According to optB88-vdW//r²SCAN+rVV10, the reaction TiCl4 → TiCl3* + Cl* on native-oxide model for ruthenium consisting of a disordered RuO2 layer on Ru(0001) with 3.8 OH per square nanometre (1.57 nm² cell) (remark: not checked against measurements; a structure isn't fully relaxed; its electronic state is in doubt; one patch of a glass that a learned potential made; the reference surface relaxed to a lower form) has a reaction energy (from the separated reactants to the adsorbed products, with the surface annealed) of -1.49 eV. At the DFT (r2SCAN) level, strontium titanate (SrTiO3) (space group No. 221) (cubic perovskite structure, in shear on (110) along [1-10], other stresses relaxed) (remark: in r2SCAN the structure is unstable, or nearly so, even before it's strained) shows a volume change (at 21% shear strain) of 4.8 %, a volume change (at 24.5% shear strain) of 6.3 %, a volume change (at 28% shear strain) of 8.0 %, a volume change (at 31.5% shear strain) of 9.7 %, a volume change (at 35% shear strain) of 11.6 % and a volume change (at 38.5% shear strain) of 13.5 %. According to rev-vdW-DF2, Co/Si-terminated CoSi(100): SiClOC(CH3)(CHC(CH3)(O))* -> SiOC(CH3)(CHC(CH3)(O))* + Cl* (remark: a lower path, on which other bonds change too, may exist) has a Si-Cl distance in the transition state (breaking bond) of 2.85 Å, a magnitude of the transition state's imaginary frequency (rigid slab) of 102 cm-1, a net Bader charge on the adsorbate in the transition state of -1.01 e and a zero-point correction to the forward barrier of -0.02 eV. According to HSE06 on r²SCAN geometries, an O atom (bonded to 3 Ga; 2.50 Å from the defect) at an O vacancy holding one H (charge -1; as H on metal; the missing O was bonded to 2 In and 1 Ga; nearest metals Ga at 1.5 Å, In at 2.0 Å, In at 2.4 Å, Ga at 3.0 Å and Ga at 3.4 Å) in amorphous In-Ga oxide (In:Ga = 1:2) (remark: such values missed their lab check; a learned potential made the glass; metals trap two of the electrons, and in HSE06 such forms are almost never as stable as charge +1) has a quadrupole coupling C_Q of ¹⁷O of 6.41 MHz.